Calculated properties

According to r2SCAN, of the electrons alone, at long wavelengths, Pr2ScRhO6 [Pmc21] has a refractive index of 2.554 and a birefringence of 0.336.
At the r2SCAN, of the electrons alone, at long wavelengths level, spinel Li<sub>2</sub>MoO<sub>4</sub> shows a refractive index of 1.820 and a birefringence of 0.000.
At the PBEsol, of the electrons alone level, monoclinic LiSc(CN<sub>2</sub>)<sub>2</sub> [P2/m] shows a refractive index of 2.213 and a birefringence of 0.919.
According to r2SCAN, of the electrons alone, at long wavelengths, Cs2RbInF6 [Fm-3m] has a refractive index of 1.473 and a birefringence of 0.000.
According to r2SCAN, of the electrons alone, at long wavelengths, trigonal NaVF<sub>6</sub> [P312] has a refractive index of 1.503 and a birefringence of 0.005.
At the r2SCAN, of the electrons alone, at long wavelengths level, trigonal Na<sub>2</sub>NiF<sub>6</sub> [P321] shows a refractive index of 1.510 and a birefringence of 0.030.
According to r2SCAN, of the electrons alone, at long wavelengths, rhombohedral Rb<sub>2</sub>CaHf<sub>3</sub>O<sub>8</sub> [R-3m] has a refractive index of 1.769 and a birefringence of 0.256.
At the r2SCAN, of the electrons alone, at long wavelengths level, monoclinic Ho<sub>2</sub>MgTiO<sub>6</sub> [P2<sub>1</sub>/m] shows a refractive index of 2.128 and a birefringence of 0.049.
According to r2SCAN, of the electrons alone, at long wavelengths, tetragonal TlPb<sub>2</sub>Se<sub>2</sub>Cl [I4/mmm] has a refractive index of 3.230 and a birefringence of 0.665.
At the r2SCAN, of the electrons alone, at long wavelengths level, LiF [R3m] shows a refractive index of 1.353 and a birefringence of 0.004. Experimentally, LiF (Fm-3m) has a refractive index of 1.3832 (at 1500 nm, 296.75 K).
According to r2SCAN, of the electrons alone, at long wavelengths, ReAsO6 [R-3] has a refractive index of 2.672 and a birefringence of 0.055.
At the r2SCAN, of the electrons alone, at long wavelengths level, monoclinic IrSiAs<sub>3</sub> [P2<sub>1</sub>] shows a refractive index of 4.335 and a birefringence of 0.186.